{"compound": "BTe", "space_group": "R3̄m", "method": "vdW-DF-cx", "net magnetic moment [μB per atom]": 0.00}